DFT results

When the (110) Ga2I3 surface (P21/c) (against: Si) is calculated with band alignment (HSE06, as a correction to r²SCAN+rVV10), the barrier for electrons from silicon by HSE06 at the most stable face is 1.16 eV, the barrier for holes from silicon by HSE06 at the most stable face is 0.71 eV and the limiting barrier from silicon by HSE06 is 0.71 eV.